Simulation summary

formula  symmetry  case  functional  theoretical bandgap [eV]
orthorhombic Al4RuMo  Cmmm  (100) slab, 6.8-Å-thick slab  LDA  0.00
Zn2Cu2Au2Pd  -  (001) film, ~12 Å thick, indexed on the ordered crystal's axes  HSE06  0.00